First-principles data

La2GeI2 [R-3m, No. 166], free-standing 2D crystal, 1L | HSE06 | calculated Eg 0.7 eV
Heusler ZrRu2Sn, Si(Sn), site fraction 1/8 | PBEsol | energy of substitution -0.4 eV
CaPuO4 [R-3m, No. 166], (11-20) surface plane, 3.8 Å thick layer | r2SCAN (remark: doubtful: it includes the strain energy of another functional's geometry) | surface energy per unit area 0.7 J m-2
Ba3Al2Sn2 [Immm, No. 71], (100) surface plane, 11.4 Å thick layer | r2SCAN | mean NN distance 3.079 Å | distance between the top and bottom atomic planes of the slab 9.674 Å | minimum nearest-neighbour distance 2.548 Å
Zr3GeO [Cmcm, No. 63], (110) surface plane, 10.1 Å thick layer | LDA | electronic density of states near the Fermi level (within about 0.2 eV) 0.744 states/eV per atom
wolframite-type MgMoO4 [P2/c], Ti substituting for Mo, 1 in 4 | r2SCAN | lattice parameter a 4.658 Å | b 5.699 Å | c-axis lattice parameter 4.952 Å | avg. dopant–NN distance (4 neighbors) 1.925 Å | ΔV_atom/V_atom 0.662 %
Cs2NiBr5 [I4mm, No. 107], (100) surface plane, 7.5 Å thick layer | HSE06 | magnetic moment per atom 0.1 Bohr magnetons per atom
ZnO [Pbca], neutral Zn vacancy, 32-atom cell | rVV10 (remark: doubtful: the moment doesn't fit the electron count, so bands are partly filled on this k-mesh) | total magnetic moment per cell 1.84 Bohr magnetons | maximum local spin moment 0.216 Bohr magnetons
Sr2In3 [Fdd2], (100) surface, 11.3 Å film | SOGGA | electronic density of states near the Fermi level (within about 0.2 eV) 0.707 states/eV per atom
BaRh2B2 [I4/mmm], (101) surface, 7.3 Å film | r2SCAN (remark: doubtful) | electronic density of states near the Fermi level (within about 0.2 eV) 0.344 states/eV per atom
B1 AgCl, Te(Cl), 3.7% Te doping | LDA (remark: doubtful) | total magnetic moment per cell 0.922 Bohr magnetons | maximum local spin moment 0.131 Bohr magnetons
NbTe4 [C2/c, No. 15] | r2SCAN | calculated electronic gap between occupied and empty levels 0.000 eV